DFT results

| formula | case | method | remark | segregation energy at the most stable site, relative to the most stable site in bulk Mo (negative = bound) [eV] |
|---|---|---|---|---|
| Mg at the symmetric Σ9 (221)[1-10] tilt GB in Mo (bcc) | solute coverage 1.12 atoms/nm² | RPBE | the same calculation in r2SCAN missed its lab check | -0.91 |